Simulation summary

Calculations on orthorhombic HgCdZn2Se4 (Pmm2) with TASK yield a direction-averaged hole mass mh (harmonic mean) of 0.312 m0.
With rVV10, we obtain for δ-GaSe (P63mc) a minimum optical phonon frequency ω_min at the Γ point (imaginary modes negative) of 12.18 1/cm.
With GGA-PBEsol, we obtain for NbW (Fd-3m) a B0 of 253 GPa.
Calculations on hexagonal ScZr2Ga6 (P6/mmm) with PET-OMat-S (machine-learned potential) (remark: doubtful: it relaxed to a cell whose proportions differ from the given one's by over 8%) yield a formation energy of -0.48 eV atom⁻¹.
Calculations on Rh2PdAl3 (P4/mmm) with r²SCAN yield a formation energy of -1.06 eV atom⁻¹.
Calculations on hexagonal ZnHf4InC2 (P-6m2) with GGA-PBEsol yield a formation energy of -0.67 eV atom⁻¹.
Calculations on rhombohedral Ga5P4As (R3m) with LDA yield a computed smallest direct gap of 1.246 eV. When GaP0.8As0.2 (alloy, F-43m) is measured, the smallest direct gap is 2.44 eV (polycrystal, 1e+17 carriers per cm³, 300 K, electroreflectance).
With WC, we obtain for cubic Hf3MoN (Pm-3m) a DOS near EF (about ±0.2 eV) of 0.583 states/eV per atom.
With HSE03, we obtain for orthorhombic V2Al3Zn3 (C222) (remark: doubtful) a cell volume per atom of 14.8 Å³/atom.
Calculations on triclinic Mo4Cr (P-1) with HSE yield a computed band gap of 0.00 eV.
Calculations on rhombohedral SnGe4Se4Te (R3m) with GGA-PBEsol (remark: doubtful: the gap is so narrow that the bands may be inverted) yield a direction-averaged hole mass mh (harmonic mean) of 0.183 m0.
Calculations on tetragonal PbGe7 (I-42m) with optPBE-vdW yield a computed band gap of 0.00 eV.
Calculations on tetragonal BeCd3S4 (I-42m) with r²SCAN yield a static dielectric constant κ of 9.1.
With LDA, we obtain for tetragonal Cs2GeCl2I2 (I4/mmm) (remark: doubtful: it includes the strain energy of another functional's geometry) a formation energy of -1.53 eV atom⁻¹.
Calculations on tetragonal Co4Ni2Al3In3 (I4/mmm) with PET-OMat-S (machine-learned potential) yield a cell volume per atom of 13.6 Å³/atom.
Calculations on Ti2TaZn (P4/mmm) with GGA-PBEsol yield a DOS near EF (about ±0.2 eV) of 1.315 states/eV per atom, a ⟨vF⟩ of 2.892 10⁵ m/s, a direction-averaged ωp of 4.876 eV, an intraband plasma frequency ωp (E ∥ ab) of 5.381 eV, a free-carrier plasma energy in the c direction of 3.662 eV and a direction-averaged ρλ of 7.334 10⁻¹⁶ Ω m².